| formula | symmetry | case | theory | remark | result |
|---|---|---|---|---|---|
| deposition of solid Mo from gaseous Mo(PF$_{3}$)$_{6}$ and N$_{2}$O by Mo(PF$_{3}$)$_{6}$ + 2 N$_{2}$O → Mo + 2 POF$_{3}$ + 4 PF$_{3}$ + 2 N$_{2}$, with all other species gaseous | - | - | ωB97M(2) with measured sublimation enthalpies | the same calculation in ωB97M-V missed its lab check | enthalpy of reaction at 298 K -4.67 eV |
| HfO2 | Pca21 | Al on Hf's site next to Ta on Hf's site, charge -1, spin 1/2, about C1 symmetry, nucleus: O with 1 Ta at 2.11 Å and 3 Hf at 2.12 to 2.26 Å, 2.11 Å from the atom with the most spin | r²SCAN on HSE06 geometries | the electron may be partly the host's own; the sign means little, as η is near 1 | electric quadrupole interaction constant eQV_zz/h of O-17 -0.93 MHz |
| hafnium zirconate (HfZrO$_{4}$) | Pc | Y–La defect pair (Y$_{\mathrm{Hf}}$–La$_{\mathrm{Zr}}$), polar orthorhombic phase, Hf and Zr in alternate (001) planes, charge -1, spin 1/2, about C1 symmetry, nucleus: Hf with 7 O at 2.02 to 2.27 Å, 4.01 Å from the atom with the most spin | DFT-HSE06 | this charge is never the stable one; the isotropic part lacks core polarization | principal component of A(¹⁷⁷Hf) with the smallest absolute value 7.72 MHz; ¹⁷⁷Hf principal hyperfine coupling constant (middle by magnitude) 7.93 MHz; largest-magnitude principal value of the ¹⁷⁷Hf hyperfine tensor 22.3 MHz |
| Cl-terminated Si(100)-(2×1) (one Cl per dimer atom) | - | one impact of a neutral 50 eV Ar atom, normal-incidence trajectory aimed 0.1 Å off the highest atom (Cl), 0.10 Å from Cl at height 1.9 Å above the top and 0.67 Å from top-level Si, slab at 0 K | PBEsol on r²SCAN geometries | not checked against measurements; not converged with the k-mesh; one trajectory, not a mean | post-impact energy of the relaxed slab and all species leaving it, kinetic energy excluded, with respect to the original slab and the isolated projectile 8.72 eV |